When a neutral Ru-on-Ni antisite (site 1 of 2) in tetragonal Ni3RuY4 (P4/mmm) (calculated in a cell of 32 atoms) is calculated with N12, the density of states within about 0.4 eV of the Fermi energy is 0.582 states/eV per atom.
When monoclinic TlK2RbCl4 (P2/m) is calculated with HSE06, the theoretical largest spacing between adjacent energy levels near the Fermi level is 5.154 eV and the theoretical gap between the highest occupied and lowest unoccupied levels is 5.154 eV.
We ran PBEsol on a (110) film of Ga2NP (slab thickness of about 9 Å, surface indexed in the ordered cell) and found that its electron affinity is 4.0 eV.
We ran r2SCAN on a neutral Sc-on-Pt antisite (5-fold site) in tetragonal CuPt3Sc2Si4 (P-4m2) (calculated in a cell of 40 atoms) and found that its average outward displacement of the defect's nearest neighbors is 0.193 Å and its maximum host-atom displacement is 0.579 Å.
When triclinic SnGe2SiTe2S6 (P1) is calculated with PBEsol (remark: doubtful), the directionally averaged hole effective mass (harmonic mean) is 0.963 m0.
When a (001) film of GdP (t ≈ 8 Å, outermost Gd atoms replaced with Zr) is calculated with HSE06 (remark: doubtful: this k-mesh is coarse for a metal), the vacuum work function is 3.8 eV.
When a (100)-oriented surface of tetragonal CuIr2O6 (P42/mnm) (6.7 Å thick layer) is calculated with SOGGA, the theoretical energy gap is 0.0 eV.
We ran PBEsol on a (110)-oriented surface of tetragonal CaSr2BN3 (P4/mmm) (7.8 Å thick layer) and found that its surface energy γ is 0.5 J m-2.
When monoclinic PtPd8Te6 (Cm) (close dopant pair) is calculated with r2SCAN+SOC, the density of states within about 0.4 eV of the Fermi energy is 0.534 states/eV per atom.
When a (010)-oriented surface of orthorhombic CoPSe (Pca21) (11.1 Å thick layer) is calculated with TM (remark: doubtful: it includes the strain energy of another functional's geometry), the surface energy γ is 1.1 J m-2.
When a (110)-oriented surface of orthorhombic CdMgTe2 (Pmc21) (4.0 Å thick layer) is calculated with BLYP+D3(BJ) (remark: doubtful: it includes the strain energy of another functional's geometry), the surface energy γ is 0.5 J m-2.
When monoclinic Mg8O2AsS5 (Cm) (far configuration) is calculated with AM05, the total spin magnetic moment of the cell is 2 μB and the highest spin moment of any atom is 0.324 μB.
When Nb4Ir5 (I4/mmm) is calculated with MACE-MPA-0 (machine-learned potential), the Hill-averaged shear modulus GH is 108.3 GPa, the aggregate Young's modulus Y (VRH) is 287.0 GPa, the stiffness matrix element C11 is 398.6 GPa, the stiffness matrix element C12 is 207.7 GPa, the stiffness matrix element C13 is 219.9 GPa and the stiffness matrix element C33 is 359.6 GPa.
When a sheet of trigonal Cr2MnO8 (P-3) (1 layer thick) is calculated with r2SCAN+rVV10, the highest spin moment of any atom is 2.521 μB.
We ran HSE06 on As on the P site (8-fold site) in orthorhombic Sc3P2 (Pnma) (with 6.25% arsenic) and found that its density of states within about 0.4 eV of the Fermi energy is 0.465 states/eV per atom.
When a (110)-oriented surface of tetragonal Ga4NiTi5 (P4/mmm) (7.8 Å thick layer) is calculated with MACE-MPA-0 (machine-learned potential), the surface energy γ is 1.6 J m-2.